First-principles data

formula  case  functional  remark  principal component of A(¹⁷⁷Hf) with the smallest absolute value [MHz]  principal component of A(¹⁷⁷Hf) with the second-largest magnitude [MHz]  ¹⁷⁷Hf HFC principal value A_ii (greatest in magnitude) [MHz]
m-HfO2  defect pair of silicon replacing hafnium and an oxygen vacancy defect, charge +1, spin 1/2, on the O site with 3 Hf at a mean 2.08 Å, about C1 symmetry, nucleus: Hf with 6 O at 2.02 to 2.29 Å, 3.8 Å from the atom with the most spin  HSE  hardly checked against measurements for such a metal; this charge is never the stable one; the orbital term is left out, and may be large; the isotropic part lacks core polarization  224  230  260